Simulation summary

| crystal | case | functional | remark | result |
|---|---|---|---|---|
| silicon-rich hydrogenated amorphous silicon nitride (SiN:H) with 13% H (modelled as Si52N56H16) | reaction Si-Si + H2O → Si-OH + H-Si of one molecule with one Si-Si bond, at one 2.34 Å bond picked as typical, with the attacked Si bonded to 3 N and 1 Si, and the leaving Si to 2 N and 2 Si at angles of 98°, 118° and 121° to the bond | transition-state theory on r2SCAN+rVV10 | not checked against measurements; the glass is a bond-switching model; may be several orders of magnitude too high; leaves out any barrier to the bond's final parting; no tunnelling or back reaction | log10 of the rate constant in s⁻¹ from the pre-reaction complex at 25 °C -1.1; log₁₀ k_eff (effective rate per bond in s⁻¹, equilibrium with 1 bar gas, 25 °C) -21.8 |
| polar orthorhombic (Pca21) Hf0.5Zr0.5O2 with C on 3.12% of the cation sites | stress-free, one quasi-random Zr16Hf15CO64 cell, single domain, axis 1 the long one and 3 along the polarization as counted from fluorite | LDA | not checked against measurements | piezoelectric strain constant d33 -2.2 pm/V; piezoelectric strain constant d31 -1.1 pm/V; piezoelectric strain constant d32 -2.2 pm/V; piezoelectric strain constant d15 -1.7 pm/V; piezoelectric strain constant d24 7.3 pm/V; clamped-film piezoelectric coefficient d33,f along c -3.29 pm/V |
| Ge(111) with a monolayer of H (one on each outermost Ge atom) | etch step (*Ge)GeF3 + HF(g) → *GeH + GeF4(g) (HF breaking the last Ge-Ge back bond; once the site has reacted with 2 HF), 1.25 nm² cell | r2SCAN+rVV10 | may include the relief of strain in an etched pit; other bonds change too; the product probably lies well above its usual form | outward surface dipole change per cell from before to after the step, with any gas-phase product removed 0.56 e Å |
| surface decomposition of SiHCl* to SiCl* + H* on the Si termination of NbSi2(10-12) | - | rev-vdW-DF2 | not checked against measurements | ΔE_rxn (species adsorbed separately) -0.41 eV |
| one germanium atom incorporated on the titanium sublattice of C54-type TiSi2 at 1.8 Å below the silicon-terminated (111) face | axes a < b < c, Ge relaxes off the site | r2SCAN+rVV10 on rescaled rev-vdW-DF2 geometries | the same calculation in rev-vdW-DF2 missed its lab check on pure metals; the clean surface is partly reconstructed | Ge_Ti defect formation energy with chemical potentials from solid Ge and solid Ti 3.35 eV; ΔE_seg (this site minus the equivalent site at 4.7 Å depth) -1.37 eV |
| adsorbate-free Mo(110) | reaction OMe* → O* + CH3* (ligand's decomposition on a metal; following MeOH → OMe* + H), 1.12 nm² cell | RPBE//r2SCAN+rVV10 | not checked against measurements | reaction energy -1.31 eV |
| amorphous La2Si2O7 | reaction La-O + H2O → La-OH + H-O of one molecule with one La-O bond, at one 2.64 Å bond picked as typical, with the attacked La bonded to 8 O, and the leaving O to 1 Si and 3 La at angles of 94°, 98° and 113° to the bond | r2SCAN+rVV10 | this method missed its lab check on reaction energies; a learned potential made the glass; other bonds change too; the search is unsure in glasses with a metal; the attacked bond doesn't fully break | reaction energy ΔE referenced to the isolated molecule and the bare glass, negative if favorable -0.31 eV |
| gas-phase reaction AlF3(OH2) → AlF3 + H2O | - | ωB97M-V//PBE0-D3(BJ) | this method missed its lab check | bond strength as the dissociation enthalpy at T = 298 K 123.2 kJ/mol; reaction Gibbs free energy at 298 K and 1 bar 86 kJ/mol; reaction Gibbs free energy at 500 K and 1 bar 61 kJ/mol; reaction Gibbs free energy at 700 K and 1 bar 36 kJ/mol |